First-principles data

Within rev-vdW-DF2, IrCl(CO)3 on Si/Ir(111) at an Si precoverage of 7.8 atoms/nm² (1.03 nm² cell) (remark: this method missed its lab check on clean surfaces; a bond is so stretched that an adsorbate may be little more than its pieces; it may split as it lands) is found to have an adsorption energy (negative values indicate binding) of -2.48 eV and an adsorption energy difference from the bare surface (positive if weaker) of 0.85 eV.
Within r2SCAN+rVV10//rev-vdW-DF2, SiI2 adsorbed on Si-terminated Mo3Si(110) precovered with 11.8 Si per nm² (1.35 nm² cell) (remark: the same calculation in rev-vdW-DF2 missed its lab check on clean surfaces; the surface itself rearranges; an adsorbed state may be short-lived) is found to have an adsorption energy (negative values indicate binding) of -2.57 eV and an adsorption energy difference from the bare surface (positive if weaker) of 0.50 eV.
H2 adsorbed on the I-precovered Al-terminated θ-CuAl2(001) surface (6.8 I atoms/nm²) (1.46 nm² cell) was studied in optB88-vdW//rev-vdW-DF2 (remark: the same calculation in rev-vdW-DF2 missed its lab check on clean surfaces), where its adsorption energy (negative values indicate binding) equals -0.07 eV and its adsorption energy difference from the bare surface (positive if weaker) equals -0.01 eV.
Within r2SCAN+rVV10//rev-vdW-DF2, Si2H6 adsorbed on Mo(321) precovered with 3.6 N(CH3)2 per nm² (1.11 nm² cell) (remark: the same calculation in rev-vdW-DF2 missed its lab check on clean surfaces; an adsorbed state may be short-lived; only a state on top of the layer, and a chemisorbed one may have been missed; it may split as it lands) is found to have an adsorption energy (negative values indicate binding) of -0.31 eV.
HI on F/Ru(0001) at an F precoverage of 11.8 atoms/nm² (1.02 nm² cell) was studied in RPBE//rev-vdW-DF2 (remark: the same calculation in rev-vdW-DF2 missed its lab check on clean surfaces), where its adsorption energy (negative values indicate binding) equals 0.45 eV.
Within RPBE-D3//r2SCAN+rVV10, SiMe3Cl adsorbed on bare Si(111), with adatoms and rest atoms (2×2) (coverage 0.65 per nm², intact) (remark: the same calculation in r2SCAN+rVV10 missed its lab check; at best metastable, as a reacted form is lower in r2SCAN+rVV10) is found to have an E_ads (negative for stable adsorption) of -0.40 eV.
Within r2SCAN+rVV10//rev-vdW-DF2, adsorbed Al(C2H5)3 on a NiAl(110) surface terminated by aluminum and nickel and already carrying 2.4 acetylacetonate ligands per square nanometer (1.64 nm² cell, acac: acetylacetonate) (remark: the same calculation in rev-vdW-DF2 missed its lab check on clean surfaces) is found to have an adsorption energy (negative values indicate binding) of -1.12 eV.
SiCl4 adsorbed on Ni/Si-terminated NiSi(111) precovered with 6.9 Cl per nm² (1.16 nm² cell) was studied in RPBE//rev-vdW-DF2 (remark: the same calculation in rev-vdW-DF2 missed its lab check on clean surfaces), where its adsorption energy (negative values indicate binding) equals 0.26 eV and its adsorption energy difference from the bare surface (positive if weaker) equals 0.02 eV.
Within rev-vdW-DF2, HMe-amd adsorbed on Al/Ru-terminated RuAl(110) (HMe-amd: N,N'-dimethylacetamidine) (remark: this method missed its lab check) is found to have an adsorption energy (negative values indicate binding) of -2.07 eV and a formation energy E_f with respect to gaseous CH4, NH3 and H2 of 2.48 eV.
RhCl(CO)2 on NH/Rh(211) at a precoverage of 7.5 NH/nm² (1.07 nm² cell) was studied in optB88-vdW//rev-vdW-DF2 (remark: the same calculation in rev-vdW-DF2 missed its lab check on clean surfaces; the layer rearranges into a higher form than its reference, and a lower one may exist; an adsorbed state may be short-lived), where its adsorption energy (negative values indicate binding) equals -3.10 eV.
atomic Cl adsorbed on Co/Si-terminated CoSi(100) precovered with 13.7 Si per nm² (1.17 nm² cell) was studied in rev-vdW-DF2 (remark: this method missed its lab check on clean surfaces), where its adsorption energy (negative values indicate binding) equals -3.72 eV and its adsorption energy difference from the bare surface (positive if weaker) equals -0.27 eV.
SiH3CH3* on Si-terminated tetragonal MoSi2(112) with Mo* preadsorbed at 19.4 nm⁻² (1.24 nm² cell) was studied in r2SCAN+rVV10//rev-vdW-DF2 (remark: the same calculation in rev-vdW-DF2 missed its lab check on clean surfaces; an adsorbed state may be short-lived; it may split as it lands), where its adsorption energy (negative values indicate binding) equals -2.40 eV.
SiH3N(CH3)2 adsorbed on Si-terminated NbSi2(10-12) precovered with 6.5 Br per nm² (1.53 nm² cell) was studied in RPBE//rev-vdW-DF2 (remark: the same calculation in rev-vdW-DF2 missed its lab check on clean surfaces; the surface itself rearranges), where its adsorption energy (negative values indicate binding) equals 0.16 eV.